Calculated properties

Within PBEsol, trigonal In3BP3As (space group P3m1, No. 156) is found to have a DOS within ~0.2 eV of EF of 0.070 states/eV per atom.
Within vdW-DF-C09, tetragonal Ir3Si (space group I4/mcm, No. 140) is found to have a DOS within ~0.2 eV of EF of 0.586 states/eV per atom.